Calculated properties

With PW6B95-D3(BJ)//ωB97X-D3(BJ), we obtain for the gas-phase protolysis WH2Cp2 + HI → WH2CpI + CpH (remark: the same calculation in ωB97M-V missed its lab check on activation energies; the saddle lies below the separated products) an enthalpy of activation at 298 K (singlet pathway, from separated reactants) of 78.9 kJ/mol.

With r2SCAN+rVV10, we obtain for the polar Pca2₁ phase of ZrO$_2$ with 6.25 cat.% Ni and compensating vacancies on 3.12% of O sites (mechanically free, single Zr$_{30}$Ni$_2$O$_{62}$ SQS, monodomain, long axis as 1, polarization as 3, sign of P taken from the fluorite reference) (remark: not checked against measurements) an elastic stiffness coefficient c11 (Voigt notation) of 321 GPa, an elastic stiffness coefficient c22 (Voigt notation) of 371 GPa, an elastic stiffness coefficient c33 (Voigt notation) of 374 GPa, an elastic stiffness coefficient c23 (Voigt notation) of 132 GPa, an elastic stiffness coefficient c13 (Voigt notation) of 101 GPa and an elastic stiffness coefficient c12 (Voigt notation) of 136 GPa.

With PBEsol + Landauer transport, we obtain for Ti occupying Al sites at a symmetric tilt boundary in CsCl-type RuAl (Σ = 5, boundary plane (310), tilt axis [001]) (areal solute density 3.55 atoms/nm²) (remark: the same calculation in r2SCAN missed its lab check on pure metals' clean boundaries; the solute hardly binds there; the solute's site lies off the boundary plane; may not be converged) a RA_doped − RA_clean of 0.11 fΩ m², a resistance-area product of 2.36 fΩ m², a 1 − T̄ (T̄ = mean electron transmission probability) of 75.6 % and a Landauer G/A of 0.3204 ×10¹⁵ S/m².

With HSE06 on r2SCAN geometries, we obtain for an O atom (bonded to 1 In, 1 Ga and 1 Zn; 3.66 Å from the defect) at interstitial H (charge +1; as a hydroxyl; nearest metals Ga at 2.4 Å, In at 2.6 Å, In at 2.6 Å, Zn at 2.7 Å and Zn at 2.9 Å) in a-InGaZnO (In:Ga:Zn = 1:3:6) (remark: such values missed their lab check; a learned potential made the glass) a ¹⁷O quadrupolar coupling constant C_Q of 3.67 MHz.

Calculations on the reaction Hf(NMe2)4 → Hf(NMe2)3* + NMe2* (Hf(NMe2)4 = tetrakis(dimethylamido)hafnium) at a full inhibitor layer of benzaldehyde (bound by benzaldehyde → C7H5O* + ½ H2; 2.0 per nm²) on pristine W(110) (cell footprint 1.48 nm², gas pressure set to 10 Pa) with transition-state theory on optB88-vdW//r2SCAN+rVV10 (remark: not checked against measurements; from a constrained structure, not a true saddle; the inhibitors move aside, over an unknown barrier; with estimated vibrations) yield a log k (base 10, k in s⁻¹) for the surface reaction from the adsorbed state at 250 °C of 1.4.

Calculations on perovskite SrTiO3 with 4 La for Sr and 4 Al for Ti in 8 formula units (one quasi-random cell, stress-free, space group Cc) with r2SCAN+rVV10 (remark: not checked against measurements) yield a normalised weight w_O at the valence band edge of 0.96, a Ti character of the CBM of 0.88 and an O character of the CBM of 0.08.

With transition-state theory on HSE06-D3(BJ)//r2SCAN+rVV10, we obtain for the reaction O-H* + Ru(cymene)(chd) → O-Ru(cymene)(chd·H)* (Ru(cymene)(chd) = (1,3-cyclohexadiene)(p-cymene)ruthenium) on amorphous HfO$_2$ with 6.7×10¹⁴ OH/cm² (cell footprint 1.19 nm², gas pressure set to 10 Pa) (remark: r2SCAN+rVV10 missed its lab check on sticking probabilities; a lower path may exist; one patch of a glass that a learned potential made; the product can fall back, so it assumes a further step that takes 1 s) a lg(r$_{net}$ / s⁻¹) per site, competing pathways excluded, T = 150 °C of -10.3, a lg(r$_{net}$ / s⁻¹) per site, competing pathways excluded, T = 250 °C of -8.6, a lg(r$_{net}$ / s⁻¹) per site, competing pathways excluded, T = 350 °C of -8.6 and a lg(r$_{net}$ / s⁻¹) per site, competing pathways excluded, T = 450 °C of -9.6.

Calculations on an adlayer of CH3O on Al-terminated γ-TiAl(110) (1.37 nm² cell) with RPBE//rev-vdW-DF2 (remark: not checked against measurements; the surface itself rearranges; may be far too high, as forms that rebuild the surface were set aside) yield an adsorbate formation energy, averaged over all adsorbates at 12.4/nm², with respect to CH$_4$(g), H$_2$O(g) and H$_2$(g) of 1.24 eV.